Simulation summary

formula  space group  system  theory  remark  result
bixbyite In<sub>2</sub>O<sub>3</sub>  Ia-3  H<sub>i</sub>-F<sub>i</sub>, charge 0, C1 symmetry, local vibrational mode: the 5th highest of 6, mostly of atoms other than the defect's H and F  r2SCAN meta-GGA  its lab check passed, but had no case like this; may lie within the host's longitudinal optical band  change in harmonic vibrational frequency on ¹⁸O labelling of one ¹⁶O lying 2.51 Å from the F of the defect -13.7 cm⁻¹
alpha-quartz SiO<sub>2</sub>  -  F<sub>i</sub>-F<sub>i</sub>, charge -1, spin 1/2, about C1 symmetry, nucleus: Si with 4 O at 1.60 to 1.63 Å, 3.44 Å from the atom with the most spin  r²SCAN on HSE06 geometries  this charge is never the stable one; HSE06, which gave the structure, may spread the hole too far  Voronoi atomic spin population ρ 0.002 electrons
polar orthorhombic (Pca21) Hf<sub>0.5</sub>Zr<sub>0.5</sub>O<sub>2</sub> with Ti on 6.25% of the cation sites  -  fully relaxed, one Hf<sub>15</sub>Zr<sub>15</sub>Ti<sub>2</sub>O<sub>64</sub> SQS, uniform switching through the tetragonal P4_2/nmc structure  HSE06 on r²SCAN+rVV10 geometries  -  calculated E<sub>gap</sub> (at the transition state) 4.88 eV
hydrogen-free a-SiOC containing 9 at.% carbon (Si<sub>42</sub>C<sub>10</sub>O<sub>64</sub> cell)  -  one Xe atom, lowest-energy site in one cell, centered 3.45 Å from the nearest atom of the pristine glass, shortest contact Xe–O 3.46 Å  r²SCAN on r²SCAN+rVV10 geometries  not checked against measurements; the glass is a bond-switching model  E<sub>sol</sub> (vs. free gas, < 0 if bound) -0.07 eV
hydroxylated monoclinic ZrO<sub>2</sub>(-111) facet bearing 4.5 bridging OH groups per square nanometer  -  H2 adsorbed on a full inhibitor layer of butylphosphonic acid (bound by BuPO3H2 + OH* → PC4H10O3* + H2O; 4.5 per nm²), 1.33 nm² periodic slab model  transition-state theory on optB88-vdW//r²SCAN+rVV10  r2SCAN+rVV10 missed its lab check on layers' densities and losses; the reference surface relaxed to a lower form  molecular desorption activation energy from the local Arrhenius slope at 250 °C 0.01 eV; log10 of the first-order rate constant for molecular desorption in s⁻¹ at 150 °C 11.5; log10 of the first-order rate constant for molecular desorption in s⁻¹ at 250 °C 11.5; log10 of the first-order rate constant for molecular desorption in s⁻¹ at 350 °C 11.5; log10 of the first-order rate constant for molecular desorption in s⁻¹ at 450 °C 11.5
hydrogenated amorphous silicon carbonitride (a-SiCN:H, 39 at.% H, Si<sub>36</sub>N<sub>22</sub>C<sub>28</sub>H<sub>54</sub> cell)  -  one NH3 molecule, in the limiting constriction of one cell, whose centre lies 1.84 Å from the nearest atom of the undistorted network, shortest contact 1.97 Å for H···H  r²SCAN on r²SCAN+rVV10 geometries  not checked against measurements; the glass is a bond-switching model  permeation energy barrier ΔE<sub>perm</sub> (top of the easiest pathway through the glass, with the free gas as zero) 0.19 eV; E<sub>a</sub> for diffusion (highest transition state on the easiest route through the glass vs. the most stable site) 0.45 eV
Ru(0001)-p(2×2)-O (θ = 1/4, hcp sites)  -  N atom (bonded to 3 C, and to Ru of the surface; one of 2 alike) of intact adsorbed 1,3-dimethylimidazol-2-ylidene, coverage = 0.99/nm2  PBEsol ΔSCF on r²SCAN+rVV10 geometries  its lab check passed, but had no case like this; a bond of the surface opens  binding energy of the N 1s photoemission line (zero at the Fermi level, calibrated using one measured line) 400.64 eV
amorphous HfO2 with 6.7 OH per nm²  -  reaction OH* + BuSH → SBu* + H2O (BuSH = butanethiol), 1.19 nm² cell  HSE06-D3(BJ)//r²SCAN+rVV10  not checked against measurements; one patch of a glass that a learned potential made  E(adsorbed products) − E(separated reactants) -0.78 eV; net reaction energy with reactants and products at infinite separation 0.62 eV; product desorption energy 1.40 eV
gas-phase dissociation SiH(NMe2)2 → SiH(NMe2) + NMe2  -  -  B2GP-PLYP-D3(BJ)//ωB97X-D3(BJ)  not checked against measurements  bond dissociation energy at 0 K 2.23 eV
TiSi2  Cmcm  O trapped at a vacancy of Si, the lowest of the inequivalent Si sites, O next to 1 Si and 2 Ti  r2SCAN meta-GGA  rough, from a coarse k-mesh  Ω<sub>rel</sub> 1.9 Å3
Ir(cyclo[C(CH<sub>2</sub>)CHCHCHCH])(cod)* dissociation on Ir(111) (yielding Ir(cod)* + cyclo[C(CH<sub>2</sub>)CHCHCHCH]*)  -  cod: 1,5-cyclooctadiene  rev-vdW-DF2  this method missed its lab check  activation barrier relative to the adsorbed reactant 0.43 eV
4H-SiC  -  Sb<sub>C</sub> defect, 4H, 1×10²⁰ cm⁻³ neutral defects on hexagonal carbon sites, each with 1 unpaired electron  r²SCAN + T-matrix and Boltzmann transport  this method missed its lab check; leaves out scattering by the defect's spin or reorientation  average inverse relaxation time for phonon-defect scattering at 2 THz (force-constant change ΔK only) 0.10 ns⁻¹; average inverse relaxation time for phonon-defect scattering at 3 THz (force-constant change ΔK only) 0.55 ns⁻¹; average inverse relaxation time for phonon-defect scattering at 4 THz (force-constant change ΔK only) 2.0 ns⁻¹; average inverse relaxation time for phonon-defect scattering at 6 THz (force-constant change ΔK only) 22 ns⁻¹; average inverse relaxation time for phonon-defect scattering at 8 THz (force-constant change ΔK only) 140 ns⁻¹; average inverse relaxation time for phonon-defect scattering at 12 THz (force-constant change ΔK only) 96 ns⁻¹
scission of CH<sub>3</sub>C(C)CH<sub>2</sub>* into CH<sub>3</sub>C(C)CH* and H* on γ-TiAl(110) terminated by Al  -  -  RPBE//rev-vdW-DF2  not checked against measurements  reaction energy relative to isolated adsorbed species, without coadsorbate interactions -0.23 eV
amorphous InGaZnO4  -  O atom (bonded to 3 In, 1 Ga and 1 Zn; to 3 In and 1 Ga without the defect; 2.79 Å from the defect) at an O vacancy (charge 0; the missing O was bonded to 1 In and 3 Zn; nearest metals Zn at 1.6 Å, In at 1.7 Å, Zn at 1.8 Å, Zn at 2.8 Å and Zn at 3.3 Å)  r2SCAN meta-GGA  such values missed their lab check; a learned potential made the glass; includes a lasting rearrangement of the glass  nuclear quadrupole coupling constant C_Q of ¹⁷O -2.90 MHz; electric field gradient asymmetry parameter 0.37
clean (010)-oriented NiSi surface (Pnma convention, b shorter than a and c)  -  surface Si atom (bonded to 4 Ni, and to S of the adsorbate; level with the adsorbate-free surface's top heavy atom) beside reacted MeSH (split into CH3S (on Si) and H (on Si)), coverage = 0.89/nm2  PBEsol ΔSCF on r²SCAN+rVV10 geometries  its lab check passed, but had no case like this; the thin slab distorts; the surface is metastable, as it has a lower form; other products may be lower  binding energy of the Si 2p3/2 photoemission line (zero at the Fermi level, calibrated using one measured line) 99.66 eV; XPS chemical shift of Si 2p3/2 from the substrate component -0.11 eV
scission of chemisorbed CH<sub>3</sub>C(CH)C(CH<sub>2</sub>)CH<sub>3</sub> into adsorbed CH<sub>3</sub>C(C)C(CH<sub>2</sub>)CH<sub>3</sub> and adsorbed H on CsCl-type RuSi(110) with Ru/Si termination  -  -  rev-vdW-DF2  -  stretched C-H bond length in the TS geometry (bond breaking) 1.62 Å; magnitude of the imaginary vibrational wavenumber at the saddle point, slab kept rigid 737 cm⁻¹; net Bader charge of the adsorbate at the transition state -1.03 e; ΔZPE‡ (forward) -0.19 eV